First-principles data

We ran ωB97M-V//PBE0-D3(BJ) on gaseous Rh(iPr-amd)(cod) (cod: 1,5-cyclooctadiene, iPr-amd: N,N'-diisopropylacetamidinato) and found that its ground-state spin multiplicity is 1.
We ran HSE06 on r²SCAN geometries on a Zn atom (bonded to 5 O at 1.93 to 2.34 Å) in a-In-Zn-O (cation ratio In:Zn = 1:5) (quenched structure 2, no defects) (remark: such values missed their lab check; a learned potential made the glass) and found that its quadrupole coupling C_Q of ⁶⁷Zn is -21.3 MHz.
When [WO4]2- + C6H6O2 = [WO3(C6H4O2)(H2O)]2- (aqueous) (ligand, in any protonation state: catecholate) is calculated with PBE0-D3(BJ)/SMD//B3LYP-D4 with no outer waters (remark: not checked against measurements, and ωB97M-V/SMD's mean absolute error on binding constants is 8.1 log units), the log10 of the equilibrium constant at 25 °C is 1.3.
When NH* on Co/Si-terminated CoSi2(110) is calculated with rev-vdW-DF2, the shortest bond from adsorbate N to surface Si is 1.75 Å and the N-H bond length within the adsorbate is 1.02 Å.